First-principles data

According to hybrid DFT (HSE06), Ni_Zn in wurtzite ZnO (charge +1, spin 3/2, about C3v symmetry, nucleus: Zn with 4 O at 1.95 to 2.04 Å, 3.22 Å from the atom with the most spin, mean of 3 alike) has a quadrupole coupling eQVzz/h of ⁶⁷Zn of 13.8 MHz, a field-gradient asymmetry η of 0.09, a net spin on the atom (in its Voronoi cell) of 0.003 electrons, a net s spin on the atom (in its PAW sphere) of -0.001 electrons and a net d spin on the atom (in its PAW sphere) of 0.003 electrons.